When cubic perovskite NbBaO$_3$ is calculated with DFT-PBEsol, the ΔE$_f$ is -2.96 eV atom⁻¹. When CoSeS in Pmn2$_1$ (FM ordering) is calculated with DFT (r2SCAN) (remark: doubtful: it includes the strain energy of another functional's geometry), the ΔE$_f$ is -0.36 eV atom⁻¹. When Ga$_3$Co$_4$Mn in Pmmm is calculated with DFT (r2SCAN) (remark: doubtful), the DOS within ~0.2 eV of E$_F$ is 0.364 states/eV per atom, the spin polarisation near the Fermi level is 46.98 % and the highest spin moment of any atom is 3.331 μB. We ran DFT (r2SCAN) on palladium diselenide in Pnnm (in the NiSe$_2$ lattice) and found that its mean nearest-neighbour distance is 2.379 Å and its mean Pd-site bond distance (CN = 6) is 2.477 Å. We ran rigid-ion Morse (force field) on Ca$_3$GeO$_5$ in P-43m (remark: without LO-TO splitting) and found that its highest phonon wavenumber at q = 0 (without LO–TO splitting) is 942 cm^-1. When Xe in R-3m (at 4 GPa) is calculated with HISS, the calculated band gap is 8.12 eV. In experiments on Xe (fcc, Fm-3m) at ambient pressure, the band gap is 9.3 eV. When B1 aluminum nitride (uniaxial strain ∥ [110]: -1%) is calculated with PET-MAD-S 1.6 (machine-learned potential), the total energy per atom referenced to zero strain is 1.319 meV/atom and the uniaxial tensile stress (negative in compression) is -5.133 GPa. When Ag8SbP2 in C2/m is calculated with DFT (LDA) (remark: doubtful: it includes the strain energy of another functional's geometry), the ΔE$_f$ is 0.16 eV atom⁻¹.